DFT results

According to DFT-HSE06, a Ge dangling bond (backed by two Si and one Ge) with N in place of the Ge near the interface of SiO2 on relaxed Si0.75Ge0.25(001) (0.9 Å from interface 1 on the Si$_{0.75}$Ge$_{0.25}$ side) (remark: one site in one model) has a net spin magnetic moment in charge state -1 of 1 μ_B, a shortest bond distance from the N atom, to a neighbouring Si, charge state -1 of 1.680 Å, an IAO charge on the nitrogen atom (q = -1) of -1.07 e and a largest atomic Hirshfeld spin population, on Ge, charge state -1 of 0.30 μ_B.

According to DFT-HSE06, N_O near the SiO$_2$/Al$_{0.25}$Ga$_{0.75}$N heterointerface on the polar faces (Al$_{0.25}$Ga$_{0.75}$N(000$\bar{1}$)/a-SiO$_2$, N face, interface 2, 2.5 Å into a-SiO$_2$, site coordinated by 2 Si) (remark: one site in one model) has a net spin magnetic moment in charge state +2 of 1 μ_B, a shortest bond distance from the N atom, to a neighbouring O, charge state +2 of 1.314 Å, an IAO charge on the nitrogen atom (q = +2) of -0.25 e and a largest atomic Hirshfeld spin population, on N, charge state +2 of 0.57 μ_B.

According to HSE06-D3(BJ) on r²SCAN+rVV10 geometries, a single B atom on free-standing monolayer 1H-MoS$_2$ with O substituting one S in the top layer (relaxed site after arrival from above) (remark: bonds of the sheet break open) has a net spin moment of 1 μ_B and a computed E$_g$ at Γ (81-atom periodic sheet) of 1.31 eV.

According to DFT-HSE06, interstitial H near the Al$_2$O$_3$/InAs(001) interface, the InAs being In-terminated (2.0 Å into the InAs from interface 2, the lower cation-terminated (001) face of InAs against Al2O3, bonded to 1 As at charge +1, bonded to 1 In at charge -1) (remark: one site in one model) has a net spin magnetic moment in charge state -1 of 0.00 μ_B, a shortest bond distance from the H atom, to a neighbouring In, charge state -1 of 1.727 Å and an IAO charge on the hydrogen atom (q = -1) of -0.14 e.

At the DFT-HSE06 level, extra C atom at an interstitial site near the amorphous Al$_2$O$_3$/amorphous InGaZn$_4$O$_7$ interface (0.1 Å into the amorphous Al2O3 from interface 2, bonded to 2 O + 1 Zn at charge +3, bonded to 1 Ga + 1 O + 1 Zn at charge 0) (remark: one site in one model) shows a net spin magnetic moment in charge state 0 of 0.00 μ_B, a shortest bond distance from the C atom, to a neighbouring O, charge state 0 of 1.214 Å and an IAO charge on the carbon atom (q = 0) of -0.28 e.

According to DFT-HSE06, indium substituting for hafnium near the interface of amorphous HfO$_2$ on amorphous InGa$_3$Zn$_2$O$_8$ (site in the amorphous HfO$_2$ film, 5.7 Å off interface 1, CN = 7 (O)) (remark: one site in one model) has a net spin magnetic moment in charge state -1 of 0.00 μ_B, a shortest bond distance from the In atom, to a neighbouring O, charge state -1 of 2.102 Å and an IAO charge on the indium atom (q = -1) of 1.21 e.

According to DFT-HSE06, germanium substituting for hafnium near the interface of amorphous HfO$_2$ on amorphous SiO$_2$ (site in the amorphous HfO$_2$ film, 0.1 Å off interface 2, CN = 7 (O)) (remark: one site in one model) has a net spin magnetic moment in charge state -1 of 1 μ_B, a shortest bond distance from the Ge atom, to a neighbouring O, charge state -1 of 1.861 Å, an IAO charge on the germanium atom (q = -1) of 1.20 e and a largest atomic Hirshfeld spin population, on Ge, charge state -1 of 0.47 μ_B.

According to DFT-HSE06, oxygen vacancy with incorporated nitrogen near the interface between amorphous Al$_2$O$_3$ and the amorphous InGaZnO$_4$ beneath it (z = 1.2 Å into amorphous Al$_2$O$_3$, with z = 0 at interface 1) (remark: one site in one model; the passivant doesn't stay bonded at the defect) has a net spin magnetic moment in charge state +5 of 0.00 μ_B, a shortest bond distance from the N atom, to a neighbouring O, charge state +5 of 1.088 Å and an IAO charge on the nitrogen atom (q = +5) of 0.46 e.

At the r²SCAN+rVV10 level, one Si atom on free-standing monolayer 1H-WS2 with one S vacancy in the upper face (where it lands from below) shows a net spin moment of 0.00 μ_B.

At the rev-vdW-DF2 on r²SCAN+rVV10 geometries level, one NO molecule on free-standing single-layer graphene with one O-substituted nanopore (six C atoms of one ring removed, 6 edge C → O) (in its physisorption well on the way in) shows a net spin moment of 1 μ_B.

At the DFT-HSE06 level, interstitial O near the interface of Al2O3 on Al0.25Ga0.75N(0001) (5.9 Å into the Al0.25Ga0.75N from interface 1, the Ga face, (0001), of Al0.25Ga0.75N against Al2O3, bonded to 1 Al + 3 Ga at charge +2, bonded to 1 Al + 2 Ga at charge -2) (remark: one site in one model) shows a net spin magnetic moment in charge state -1 of 1 μ_B, a shortest bond distance from the O atom, to a neighbouring Ga, charge state -1 of 1.798 Å, an IAO charge on the oxygen atom (q = -1) of -0.78 e and a largest atomic Hirshfeld spin population, on N, charge state -1 of 0.60 μ_B.

According to DFT-HSE06, an H interstitial near where HfO$_2$ meets the (0001) face of GaN (1.2 Å into the GaN from interface 1, the Ga face, (0001), of GaN against HfO2, bonded to 1 N at charge +1, bonded to 1 Ga + 1 Hf at charge -1) (remark: one site in one model; the H stays a proton, with its electrons on the stack's own atoms) has a net spin magnetic moment in charge state 0 of 1 μ_B, a shortest bond distance from the H atom, to a neighbouring N, charge state 0 of 1.034 Å, an IAO charge on the hydrogen atom (q = 0) of 0.23 e and a largest atomic Hirshfeld spin population, on Ga, charge state 0 of 0.39 μ_B.